[rev-vdW-DF2] SiHCl3* → SiHCl2* + Cl* on CsCl-type RuSi(110), Ru/Si termination, 16.5 Ru per nm² precoverage, supercell area of 0.97 nm² (remark: not checked against measurements; the program warned about an electronic state; an adsorbed state may be short-lived; it may split as it lands; the surface itself rearranges): reaction energy with each species adsorbed separately = -2.54 eV
[r2SCAN] a-Ga-Zn-O (cation ratio Ga:Zn = 1:1), O atom (bonded to 2 Ga and 1 Zn; to 2 Ga and 2 Zn without the defect; 2.29 Å from the defect) at an O vacancy (charge +2; the missing O was bonded to 2 Ga and 2 Zn; nearest metals Ga at 2.2 Å, Zn at 2.4 Å, Zn at 2.5 Å, Ga at 2.6 Å and Ga at 3.2 Å) (remark: such values missed their lab check; a learned potential made the glass): C_Q(¹⁷O) = 5.21 MHz, quadrupolar asymmetry parameter ηQ = 0.37
[HISS] α-Al2O3 (space group R-3c), Hg_Al center, M_tot = 0 μ_B at q = -1, M_tot = 1 μ_B at q = -2 (remark: such values missed their lab check): relaxation energy in charge state -1, from the equilibrium geometry of charge state -2 = 1.50 eV, Huang–Rhys factor for lattice relaxation after the charge-state change -2 → -1, evaluated in charge state -1 = 28, ħω_eff, charge state q = -1, along the -1/-2 configuration coordinate = 46 meV, relaxation energy in charge state -2, from the equilibrium geometry of charge state -1 = 1.44 eV, Huang–Rhys factor for lattice relaxation after the charge-state change -1 → -2, evaluated in charge state -2 = 28, ħω_eff, charge state q = -2, along the -1/-2 configuration coordinate = 43 meV
[HSE06-D3(BJ)//r2SCAN+rVV10] (0001) face of β-Si3N4 bearing 6.0 NH2 and 6.0 NH per 100 Å², reaction N-SiH2I* + NH2 → N-SiH2(NH2)* + I (ligand's substitution by a radical; following N-H* + SiH2I2 → N-SiH2I* + HI; the grafted Si is bonded to one NH of the surface), cell area 1.50 nm² (remark: not checked against measurements; the products apart lie too high, without the free I atom's spin-orbit coupling): E_rxn (non-interacting reactants to non-interacting products) = -0.85 eV
[HSE06] wurtzite AlN, Ca_Al-H_i, charge -1, spin 1/2, about Cs symmetry, nucleus: N with 4 Al at 1.90 to 1.94 Å, 2.29 Å from the atom with the most spin (remark: this charge is never the stable one): p contribution to the site's PAW-sphere spin magnetisation = 0.041 electrons
[r2SCAN+rVV10] Cl substituting for Si at the coincidence interface of tetragonal MoSi2(110) with two sheets of graphene, substituting on the most open Si site, one solute atom per 0.71 nm², matched at 4:13 surface cells, rotated by 13.9°, graphene strained by 2.1% and 1.8% (remark: not checked against measurements; an idealized interface, with no sites tried inside the graphene; the solute relaxes over 1 Å off that site): energy of the segregated solute minus that of the solute on a substitutional site in bulk MoSi2 = -3.83 eV
[LAK on r2SCAN geometries] amorphous In-Ga-Zn oxide (In:Ga:Zn = 2:3:1), O atom (bonded to 1 In and 2 Ga; 2.16 Å from the defect) at interstitial H (charge -1; as a hydroxyl; nearest metals Ga at 2.6 Å, Ga at 2.6 Å, Ga at 2.8 Å, Ga at 3.4 Å and Zn at 3.4 Å) (remark: such values missed their lab check; a learned potential made the glass; it may ionize in a larger cell; metals trap two of the electrons, and in HSE06 such forms are almost never as stable as charge +1): C_Q(¹⁷O) = 3.57 MHz
[r2SCAN] zinc-blende CdS, I_S center: Bader charge of the I atom in charge state +1 = -0.43 e